First-principles data

## SrAuSi (P-6m2, hexagonal), substitutional Ga impurity at the Si site (Ga(Si)), substituted fraction x = 1/8
TM results
density of electronic states g(E) within roughly 0.4 eV on either side of the Fermi level: 0.561 states/eV per atom

## Ga4BP4Sb (R3m, rhombohedral), (11-20) slab, t_film = 7.6 Å
GAM results
VBM depth below vacuum: 4.77 eV

## BaCaPt (P4/nmm, tetragonal), (100) slab, t_film = 11.8 Å
DFT (PBEsol) results
electron work function: 2.62 eV

## PdNi2Al3 (P4/mmm, tetragonal), (101) slab, t_film = 11.1 Å
HISS results
density of electronic states g(E) within roughly 0.2 eV on either side of the Fermi level: 0.304 states/eV per atom

## Rh2ZnIn2 (P4/mbm, tetragonal), (100) slab, t_film = 13.0 Å
DFT (r2SCAN) results
specific surface energy: 1.76 J m⁻²

## Rh5Cu (C2/m, monoclinic), (010) slab, t_film = 3.8 Å
BEEF-vdW results
density of electronic states g(E) within roughly 0.2 eV on either side of the Fermi level: 2.075 states/eV per atom

## Sc3SiC (Pm-3m, cubic), neutral interstitial O (O(i)), relative to the pure elements, supercell of 40 atoms
hybrid DFT (HSE06) results
remark: doubtful: it includes the strain energy of another functional's geometry
ΔEf: -4.27 eV

## In2GaSe2S (P3m1, trigonal), substitutional Br impurity at the Se site (Br(Se)) (site 2 of 4), substituted fraction x = 1/16
DSH results
calculated energy gap between occupied and unoccupied states: 0.000 eV